[one-shot HSE06 on r²SCAN+rVV10 orbitals and geometries] free-standing (011) slab of antipolar orthorhombic (Pbca) Hf₀.₅Zr₀.₅O₂ with 5 cation layers, indices defined for lattice constants 10.0, 5.2, 5.1 Å, hafnium and zirconium occupying alternate planes, nothing adsorbed (remark: this method missed its lab check; it may have no barrier to the lower form; only metastable; the k-mesh can miss a band edge): bulk-referenced IP of the surface with the higher vacuum energy = 7.86 eV, ionisation potential from the bulk valence band maximum at the lower-vacuum-level face = 7.29 eV